Computed values

We ran r2SCAN on Y₃RuO₇ (C222₁) and found that its site-averaged Ru spin moment (incl. induced contributions) is 3 μB.

We ran r2SCAN on h-LuFeO₃ (P6₃cm) and found that its site-averaged Fe spin moment (incl. induced contributions) is 4.73 μB.

We ran r2SCAN on La2MgRhO6 (P21/c) and found that its site-averaged Rh spin moment (incl. induced contributions) is 1 μB.

We ran r2SCAN+U on CaLaMnFeO₆ (Pc) and found that its site-averaged Mn spin moment (incl. induced contributions) is 3 μB and its site-averaged Fe spin moment (incl. induced contributions) is 5 μB.

We ran r2SCAN on Co2PdGe2 (P4/mbm) and found that its site-averaged Co spin moment (incl. induced contributions) is 0.52 μB.

We ran r2SCAN+U+rVV10 on Mn2PtI8 (C2/m) and found that its site-averaged Mn spin moment (incl. induced contributions) is 5 μB.

We ran r2SCAN on SrIr₂O₆ (P-31m) and found that its site-averaged Ir spin moment (incl. induced contributions) is 1.71 μB.

When Ni₂ZrSi (P6₃/mmc) is calculated with r2SCAN, the site-averaged Ni spin moment (incl. induced contributions) is 0.12 μB.

When YTiIrO6 (C2/c) is calculated with r2SCAN, the site-averaged Ir spin moment (incl. induced contributions) is 1.94 μB.

When Na₂Co(PO₄)F (P6₃/m) is calculated with r2SCAN+U, the site-averaged Co spin moment (incl. induced contributions) is 3 μB.

When CsAgInF₆ (Imma) is calculated with r2SCAN, the site-averaged Ag spin moment (incl. induced contributions) is 1 μB.

When FrNiCoF₆ (Imma) is calculated with r2SCAN+U, the site-averaged Ni spin moment (incl. induced contributions) is 2 μB and the site-averaged Co spin moment (incl. induced contributions) is 4 μB.

We ran r2SCAN+rVV10 on InVTe₃ (P2₁/m) and found that its site-averaged V spin moment (incl. induced contributions) is 2 μB.

We ran r2SCAN+U+rVV10 on RbCu₂SnCl₈ (P-1) and found that its site-averaged Cu spin moment (incl. induced contributions) is 0.50 μB.

We ran r2SCAN on K₂LiMnCl₆ (P-3m1) and found that its site-averaged Mn spin moment (incl. induced contributions) is 3.99 μB.

When C₁₈H₁₆MnN₅O₄ (P-1) is calculated with r2SCAN+rVV10, the site-averaged Mn spin moment (incl. induced contributions) is 4 μB.

When Li₃NiIn₂O₆ (C2/m) is calculated with r2SCAN+U, the site-averaged Ni spin moment (incl. induced contributions) is 1 μB.

We ran r2SCAN on MgVRh2 (Fm-3m) and found that its site-averaged V spin moment (incl. induced contributions) is 1.23 μB.

When manganese(II) antimonate (P321) is calculated with r2SCAN+U, the site-averaged Mn spin moment (incl. induced contributions) is 5 μB.

When Ba₄NiOs₂O₁₂ (R-3m) is calculated with r2SCAN, the site-averaged Ni spin moment (incl. induced contributions) is 2.01 μB and the site-averaged Os spin moment (incl. induced contributions) is 0.98 μB.

When NiRh₄Pd (P4/mmm) is calculated with r2SCAN, the site-averaged Ni spin moment (incl. induced contributions) is 0.88 μB.

We ran r2SCAN on iron tetraboride (P6₃/mmc) and found that its site-averaged Fe spin moment (incl. induced contributions) is 1.1 μB.

We ran r2SCAN on Ba₄LaCrTi₄O₁₅ (Cmmm) and found that its site-averaged Cr spin moment (incl. induced contributions) is 2.92 μB.

We ran r2SCAN on AgCrSnSe2S2 (Imm2) and found that its site-averaged Cr spin moment (incl. induced contributions) is 3 μB.